When a surface Ti atom (bonded to 5 N, and to O of the adsorbate; 0.1 Å below the adsorbate-free surface's top heavy atom; one of 2 alike) beside intact adsorbed MeSO3H on TiN(100) (clean surface) (coverage 0.86 per nm²) is calculated with PBEsol ΔSCF on r2SCAN+rVV10 geometries (remark: its lab check passed, but had no case like this; at best metastable, as a reacted form is lower), the EB(Ti 2p3/2) − EB(substrate Ti 2p3/2) is 0.04 eV.